Calculated properties

An O atom (bonded to 1 In and 3 Zn; 3.61 Å from the defect) at interstitial H (charge -1; as a hydroxyl; nearest metals Zn at 2.2 Å, Zn at 2.7 Å, In at 2.7 Å, Zn at 2.7 Å and Zn at 2.8 Å) in amorphous In-Ga-Zn oxide (In:Ga:Zn = 1:1:4) was studied in r2SCAN (remark: such values missed their lab check; a learned potential made the glass; it may ionize in a larger cell; metals trap two of the electrons, and in HSE06 such forms are almost never as stable as charge +1), where its ¹⁷O quadrupolar coupling constant C_Q equals 3.26 MHz and its asymmetry η_Q of the quadrupole coupling tensor equals 0.47.

An ordered monolayer of the alcohol C18H38O (R-OH → RO* + H*, R = octadecyl, H* on a surface anion) on bare (111) surface of Cu2O was studied in r²SCAN+rVV10 on rev-vdW-DF2 geometries (remark: not checked against measurements; a non-stoichiometric surface may be more stable; a small difference, which magnifies errors; at one density or more, not every molecule is bonded to the surface; at one density or more, protons moved, so the layer isn't quite the equation's product; at one density or more, includes a rearrangement of the surface), where its differential reaction energy per molecule from 3.23 to 4.84 molecules/nm² (negative = favorable) equals -2.5 eV.

Within RPBE//r²SCAN+rVV10, the reaction Cl(g) → Cl(surface) on β-Si3N4(10-10) slab, initially unpassivated, carrying adsorbed chlorine at an areal density of 3.0 atoms/nm² (1.32 nm^2 surface supercell) (remark: not checked against measurements; a rebuilt layer, which a real surface needn't reach) is found to have an average ΔE of reaction over the coverage range from zero to the present coverage of -4.15 eV.

the gas-phase electron-impact dissociative ionization MnH(CO)4 + e⁻ → H⁺ + Mn(CO)4 + 2e⁻ was studied in PBE0-D3(BJ)//ωB97X-D3(BJ) (remark: not checked against measurements; a ground state's spin is unsure), where its thermodynamic threshold energy at 0 K equals 16.21 eV.